DFT results

- β-Si3N4, complex formed by an O interstitial and antisite Si on the N sublattice, S = 1/2 center of charge 0 and roughly C1 symmetry, on the N site coordinated by 3 Si at 1.74 Å on average: DD-PBE0 on HSE06 geometries (remark: this charge is never the stable one) net unpaired spin on all nitrogen atoms combined 0.23 electrons, net unpaired spin on all oxygen atoms combined 0.04 electrons, net unpaired spin on all silicon atoms combined 0.72 electrons